Computed values

r2SCAN+rVV10 gives AsP2 [C2/m] a stiffness matrix element C44 of 20.5 GPa, a stiffness matrix element C55 of 18.2 GPa, a stiffness matrix element C66 of 12.6 GPa, a stiffness matrix element C15 of -8.4 GPa, a stiffness matrix element C25 of 2.3 GPa and a stiffness matrix element C35 of -17.4 GPa. r²SCAN gives Ga3Zn3Zr2 [Pmmm] a stiffness matrix element C44 of 79.9 GPa, a stiffness matrix element C55 of 81.1 GPa and a stiffness matrix element C66 of 84.1 GPa. r²SCAN gives Au2La8Ru [C2/m] a stiffness matrix element C11 of 40.6 GPa, a stiffness matrix element C12 of 40.9 GPa, a stiffness matrix element C13 of 23.8 GPa, a stiffness matrix element C22 of 60.2 GPa, a stiffness matrix element C23 of 37.9 GPa and a stiffness matrix element C33 of 40.9 GPa. r2SCAN+rVV10 gives AuBrF6 [P21] a stiffness matrix element C11 of 28.3 GPa, a stiffness matrix element C12 of 11.9 GPa, a stiffness matrix element C13 of 9.4 GPa, a stiffness matrix element C22 of 32.2 GPa, a stiffness matrix element C23 of 11.3 GPa and a stiffness matrix element C33 of 33.4 GPa. r²SCAN gives AuIrS2 [R-3m] a stiffness matrix element C11 of 180 GPa, a stiffness matrix element C12 of 72.9 GPa, a stiffness matrix element C13 of 97.1 GPa, a stiffness matrix element C33 of 336 GPa, a stiffness matrix element C44 of 20.7 GPa and a stiffness matrix element C14 of -3.1 GPa. r²SCAN gives Ga2Mg2SrZn2 [R-3m] a stiffness matrix element C11 of 132 GPa, a stiffness matrix element C12 of 28.7 GPa, a stiffness matrix element C13 of 17.2 GPa, a stiffness matrix element C33 of 86.3 GPa, a stiffness matrix element C44 of 34.9 GPa and a stiffness matrix element C14 of 6.2 GPa. r²SCAN predicts that Fe3S2Se4 [Pm] has a stiffness matrix element C44 of 103 GPa, a stiffness matrix element C55 of 126 GPa, a stiffness matrix element C66 of 99.9 GPa, a stiffness matrix element C15 of 25.2 GPa, a stiffness matrix element C25 of -23.1 GPa and a stiffness matrix element C35 of 12.0 GPa. r2SCAN+U predicts that CoCuMg14O16 [Pmmm] has a stiffness matrix element C11 of 294 GPa, a stiffness matrix element C12 of 107 GPa, a stiffness matrix element C13 of 109 GPa, a stiffness matrix element C22 of 320 GPa, a stiffness matrix element C23 of 99.3 GPa and a stiffness matrix element C33 of 276 GPa. r²SCAN gives AgGaO(SO4) [C2/c] a stiffness matrix element C44 of 10.6 GPa, a stiffness matrix element C55 of 50.6 GPa, a stiffness matrix element C66 of 12.2 GPa, a stiffness matrix element C15 of -0.6 GPa, a stiffness matrix element C25 of -11.1 GPa and a stiffness matrix element C35 of -39.7 GPa. r2SCAN+rVV10 predicts that HfZrSeS5 [Pm] has a stiffness matrix element C11 of 112 GPa, a stiffness matrix element C12 of 24.7 GPa, a stiffness matrix element C13 of 13.3 GPa, a stiffness matrix element C22 of 157 GPa, a stiffness matrix element C23 of 16.3 GPa and a stiffness matrix element C33 of 49.3 GPa. r2SCAN+U gives O5VY2 [C2/c] a stiffness matrix element C11 of 194 GPa, a stiffness matrix element C12 of 73.5 GPa, a stiffness matrix element C13 of 77.3 GPa, a stiffness matrix element C22 of 162 GPa, a stiffness matrix element C23 of 21.6 GPa and a stiffness matrix element C33 of 186 GPa. r²SCAN gives monoclinic La2O7Ti2 a stiffness matrix element C46 of 1.0 GPa.